DFT results

- indium niobate in P2/c, Nb$_\text{i}$ center: r2SCAN with HSE06 band edges transition level ε(5+/4+) measured from the VBM 2.88 eV, transition level ε(5+/4+) measured down from the CBM 1.92 eV, transition level ε(4+/3+) measured from the VBM 3.12 eV, transition level ε(4+/3+) measured down from the CBM 1.69 eV, transition level ε(3+/2+) measured from the VBM 3.18 eV, transition level ε(3+/2+) measured down from the CBM 1.63 eV
- ZrO2 in Pca21, Ru on Zr's site: r2SCAN with HSE06 band edges transition level ε(2+/+) measured from the VBM 1.01 eV, transition level ε(2+/+) measured down from the CBM 4.49 eV, transition level ε(+/0) measured from the VBM 2.23 eV, transition level ε(+/0) measured down from the CBM 3.27 eV, transition level ε(0/−) measured from the VBM 2.90 eV, transition level ε(0/−) measured down from the CBM 2.59 eV